First-principles data

Calculations on the reaction O-H* + Ru(dmbd)(CO)3 → O-Ru(CO)3(dmbd·H)* (Ru(dmbd)(CO)3 = tricarbonyl(2,3-dimethylbutadiene)ruthenium) at a full inhibitor layer of bis(dimethylamino)dimethylsilane (bound by SiMe2(NMe2)2 + H* → SiC4H12N* + C2H7N; 0.7 per nm²) on methylated a-SiO2 representing SiOCH, with surface densities of 2.8 nm⁻² for Si-CH3 and 1.4 nm⁻² for OH (1.45 nm² periodic slab model) with ωB97M-V//r2SCAN+rVV10 (remark: not checked against measurements; one patch of a glass that a learned potential made; the slab may have a lower form) yield an ETS relative to the separated reactants of 2.64 eV, an activation energy Ea referenced to the adsorbed state of 3.32 eV, a change in transition-state energy on inhibition, inhibited minus uninhibited, most favourable site on each surface of 2.14 eV and a ΔE_rxn (separated reactants → adsorbed products) of 1.86 eV.